Simulation summary

CeIrSi in P213, No. 198, (100) facet
functional: r2SCAN
work function φ: 3.5 eV

Pt2MnAl in I4/mmm, No. 139, (114) facet
functional: r2SCAN
work function φ: 4.4 eV

B2 ScCu in Pm-3m, No. 221, (221) facet
functional: r2SCAN
work function φ: 3.3 eV

K3Ta2O7 in I4/mmm, (001) surface
functional: r2SCAN
work function φ: 4.5 eV

TiNb2 in Cmcm, (131) surface
functional: PBEsol
work function φ: 4.6 eV

LaPdIn4 in Cmcm, No. 63, (150) facet
functional: r2SCAN
work function φ: 3.9 eV

ZrNb in P4/nmm, (001) surface
functional: r2SCAN
work function φ: 3.3 eV

Ni8Ir2Ge in C2/m, No. 12, (112) facet
functional: r2SCAN
work function φ: 5.1 eV

Pd5B in P21/c, No. 14, (10-2) facet
functional: RPBE
work function φ: 4.3 eV

HfPtZn2 in Fm-3m, No. 225, (211) facet
functional: r2SCAN
work function φ: 4.2 eV

Nb3O in R-3c, No. 167, (10-10) facet
functional: r2SCAN
work function φ: 3.5 eV

Hf3GeN in Cmcm, No. 63, (131) facet
functional: r2SCAN
work function φ: 3.8 eV